DFT results

## Na2US3 (space group C2/m), (010) surface, 17.8 Å film
rVV10 results
magnetic moment per atom: 0.33 μB/atom

## Rb2MgHF3 (space group Immm)
r²SCAN+rVV10 results
E_f: -2.64 eV per atom

## Hg2Zn2STe3 (space group Cm), Sb incorporated on the Zn sublattice (SbZn) (next to 4 Te), 1/8 substitution
MACE-MPA-0 (machine-learned potential) results
energy of substitution: 2.01 eV

## alpha-Ga4GeO8 (space group C2/m), Mo substituting for Ga (4-fold site), 8.33% Mo
DFT-r2SCAN results
remark: doubtful
largest local magnetic moment (spin contribution): 0.599 μB

## PdSi3P4 (space group I-42m), B incorporated on the Si sublattice (BSi) (site 2 of 2), 1/12 substitution
DFT-HSE06 results
remark: doubtful: it includes the strain energy of another functional's geometry
energy of substitution: 0.86 eV

## Mg5La2Y (space group I4/mmm), (1 1 0) facet, slab thickness = 5.2 Å
DFT-PBEsol results
N(E) within ~0.2 eV of E_F: 0.885 states/eV per atom

## Sr2Au4Ga3Al (space group C222), Ag incorporated on the Au sublattice (AgAu) (site 3 of 3), 1/12 substitution
DFT-r2SCAN results
energy of substitution: 1.07 eV

## Cs2PbCl2At2 (space group I4/mmm), (100) surface, 5.7 Å film
DFT (LDA) results
electron affinity (EA): 2.96 eV